According to B2GP-PLYP-D3(BJ)//ωB97X-D3(BJ), the gas-phase dissociative ionization e⁻ + TiCl4(OMe2) → TiCl3(OMe2) + Cl⁺ + 2 e⁻ (remark: not checked against measurements) has a 0 K thermochemical threshold energy of 16.13 eV.

At the ωB97M-V//ωB97X-D3(BJ) level, the electron-induced dipolar dissociation of gaseous RhO₂ into O⁻ and RhO⁺ (remark: not checked against measurements; unsure, as CCSD(T) disagrees) shows a 0 K thermochemical threshold energy of 10.86 eV.

At the r2SCAN-D4//ωB97X-D3(BJ) level, the gas-phase dissociative electron attachment e⁻ + Ru(allyl)I(CO)3 → RuI(CO)3⁻ + allyl (remark: not checked against measurements) shows a 0 K thermochemical threshold energy of -0.62 eV.

At the ωB97M-V//ωB97X-D3(BJ) level, the gas-phase dissociative electron attachment e⁻ + Ga(tBu) → Ga + tBu⁻ (remark: not checked against measurements) shows a 0 K thermochemical threshold energy of 2.26 eV.

According to CCSD(T)//ωB97X-D3(BJ), the gas-phase dissociative ionization e⁻ + RuCl3Br → RuCl2Br + Cl⁺ + 2 e⁻ (remark: not checked against measurements; some of this molecule's thresholds have a large triples correction; a ground state's spin is unsure) has a 0 K thermochemical threshold energy of 15.29 eV.

At the PBE0-D3(BJ)//ωB97X-D3(BJ) level, the gas-phase dissociative electron attachment e⁻ + Mo(CO)2(CNMe) → Mo(CO)(CNMe)⁻ + CO (CNMe: methyl isocyanide) (remark: not checked against measurements) shows a 0 K thermochemical threshold energy of 1.58 eV.

At the PBE0-D3(BJ)//ωB97X-D3(BJ) level, the gas-phase dissociative ionization e⁻ + ZnMe2(thf) → ZnMe2⁺ + THF + 2 e⁻ (thf: tetrahydrofuran) (remark: not checked against measurements) shows a 0 K thermochemical threshold energy of 9.05 eV.

At the PBE0-D3(BJ)//ωB97X-D3(BJ) level, the gas-phase dissociative electron attachment e⁻ + Hf(OiPr)4 → Hf(OiPr)3⁻ + OiPr (remark: not checked against measurements) shows a 0 K thermochemical threshold energy of 4.74 eV.